- BiNiRhSrSb (Pma2, No. 28), 2/2 SL: r2SCAN meta-GGA mean interatomic distance between bismuth and its 4 nearest neighbouring atoms 2.715 Å